Formula  Symmetry  Case  Method  WF [eV]
Ti5CN4  R-3m  (10-11) surface, ending in Ti over N, C, Ti and Ti  r²SCAN  3.86
V7S8  P-1  (100) surface, ending in 2 S over 2 V  r²SCAN  5.15
GdAgGe  P-62m, no. 189  (11-21) slab, AgGe-terminated, with Gd beneath  r²SCAN  3.78
NbWB3  Cmcm, no. 63  (131) slab, B-terminated, with B and W beneath  r²SCAN  4.51
FeIr3  I4/mmm, no. 139  (112) slab, FeIr3-terminated, with FeIr3 beneath  r²SCAN  5.23
antiperovskite Dy3InN  -  (111) slab, terminated by a half layer of N, with Dy3In beneath  r²SCAN  3.93
Zr3RuO  Cmcm, no. 63  (010) slab, terminated by 2 O, with Zr beneath  r²SCAN  3.19
AuCu3-type YSn3  -  (100) slab, terminated by a half layer of Sn, with YSn beneath  r²SCAN  4.40
CaRhBN  P4/nmm, no. 129  (101) slab, Ca-terminated, with Rh beneath  r²SCAN  3.02
TiTaO4  Cmmm, no. 65  (100) slab, O-terminated, with TiTaO2 beneath  r²SCAN  4.36
alpha-Zr5Si4  -  (001) slab, terminated by a half layer of Zr, with Zr and Si beneath  r²SCAN  3.63
ZnPt3O6  Cmmm, no. 65  (001) slab, terminated by a half layer of Pt2O2, with ZnPtO4 beneath  r²SCAN  6.42
Sc2CuAl  P4/mmm  (100) surface, ending in 2 Sc over CuAl  r²SCAN  3.23
CdSnAsP  R3m, no. 160  (10-11) slab, terminated by a half layer of Cd, with P beneath  r2SCAN+rVV10  4.89
La3CBi  Pnma, no. 62  (001) slab, La-terminated, with Bi beneath  r2SCAN+rVV10  2.68
Ba3Bi4O12  Im-3m  (110) surface, ending in half a plane of O over BaBi2O2  r²SCAN  6.64